Compound & Space group & System & Theory & Computed smallest direct gap [eV] \\
\hline
BiAlO3 & #160 & fixed BiScO3 cell & DFT (PBEsol) & 3.552 \\